When rhombohedral AsI$_3$ is calculated with r2SCAN+D4, the formation energy is -0.19 eV per atom. As measured, it has a formation enthalpy of -58.2 kJ/mol (D0_5, trigonal, 298 K). When KCr(SeO$_4$)$_2$ (#12) is calculated with DFT (r2SCAN), the formation energy is -1.31 eV per atom.